Computed values

compound, case, theory, remark, result
V_O with 2 added H near the a-Al2O3/a-InGa3Zn2O8 interface, "z = 0.3 Å into amorphous InGa3Zn2O8, with z = 0 at interface 1", HISS, one site in one model; one charge is only metastable; the glass itself may hold the carrier; the same calculation in HSE06 missed its lab check, "trap energy E_T − E_V for the +2/0 transition, with respect to the a-InGa3Zn2O8 valence band 3.97 eV"
single gas-phase pair of neutral Li and Ga atoms, "pair energy minus the sum of the isolated-atom energies, lowest state found", scalar-relativistic PBE0, not checked against measurements, interaction energy at a separation of 0.07 Å 11313.6 eV; interaction energy at a separation of 0.1 Å 6624.9 eV; interaction energy at a separation of 0.125 Å 4620.7 eV; interaction energy at a separation of 0.15 Å 3365.8 eV; interaction energy at a separation of 0.2 Å 1924.1 eV; interaction energy at a separation of 0.25 Å 1181.0 eV
amorphous InGaZnO4, "In atom (bonded to 5 O; 3.89 Å from the defect) at an O vacancy (charge +2; the missing O was bonded to 2 In and 1 Ga; nearest metals Ga at 2.1 Å, In at 2.5 Å, In at 2.5 Å, Ga at 2.6 Å and Ga at 3.3 Å)", LAK on r²SCAN geometries, "such values missed their lab check, which had only other elements; a learned potential made the glass", quadrupole coupling constant C_Q of ¹¹⁵In -79 MHz
one N atom replacing one O atom in amorphous In-Ga-Zn oxide (In:Ga:Zn atomic ratio 5:1:3), O site originally coordinated by Ga (1.85 Å) and two Zn (1.94 and 1.95 Å), DD-PBE0, "a learned potential made the glass; not checked against measurements, and a related check on crystals missed; one site in one model", "energy change on filling the oxygen vacancy from ½N2 (charge 0 before and -1 after, Fermi level at the conduction band edge, negative if favourable) -0.69 eV; energy change on filling the oxygen vacancy from ½N2 (charge +2 before and -1 after, Fermi level at the conduction band edge, negative if favourable) -1.08 eV"